DFT results

interstitial H near the interface of monoclinic HfO2(001) on amorphous SiO2, 3.4 Å into the amorphous SiO2 from interface 2, bonded to 1 O at charge +1, bonded to 1 Si at charge -1 by HISS (remark: one site in one model; its depth differs with its charge; the same calculation in HSE06 missed its lab check) → thermodynamic transition level ε(+1/-1) referenced to the valence band maximum of monoclinic HfO2 4.73 eV